Within DFT-LDA, BClBrI in P2_1/m (remark: without LO-TO splitting) is found to have a highest phonon wavenumber at q = 0 (without LO–TO splitting) of 883 cm^-1. VW in Pm-3m (1/1 superlattice) was studied in HSE12s+SOC, where its density of states N(E) averaged over approximately EF ± 0.4 eV equals 0.815 states/eV per atom. ScZrRhCu in F-43m was studied in BLYP, where its density of states N(E) averaged over approximately EF ± 0.2 eV equals 0.774 states/eV per atom and its mean carrier speed at the Fermi energy equals 3.755 10⁵ m/s. ordered ZnS0.5Te0.5 in P3m1 was studied in optB88-vdW, where its theoretical lowest direct band-gap energy E_dir equals 0.157 eV. ordered Ge1.5Si1.5C in Pmm2 (at a pressure of 1.5 GPa) was studied in DFT-LDA, where its volume equals 15 Å³/atom. Within RPA@PBEsol, NiCo3 in Pmmm (remark: doubtful: it includes the strain energy of another functional's geometry) is found to have a formation energy of 0.0 eV per atom. Within HSE, ScRh2PtB in P4/mmm is found to have a wavenumber of the lowest-lying optical phonon at the Brillouin zone centre (negative if imaginary) of 97.93 cm^-1. NiAs-type AlP was studied in HSE12s (remark: without LO-TO splitting), where its highest phonon wavenumber at q = 0 (without LO–TO splitting) equals 468 cm^-1.